DFT results

We ran PBEsol on r²SCAN geometries on substitutional Cr on the Si site (Cr_Si) in hexagonal tantalum disilicide in P6_222 and found that its magnetic moment of Cr is 2.14 μB.

When Cr migration by the interstitial mechanism in Ti2N in P42/mnm is calculated with r2SCAN, the magnetic moment of Cr (in the lowest state) is 0 μB, the relaxation volume (in the lowest state) is 9.6 Å³, the shortest Cr-Ti distance (in the lowest state) is 1.94 Å and the shortest Cr-N distance (in the lowest state) is 2.16 Å.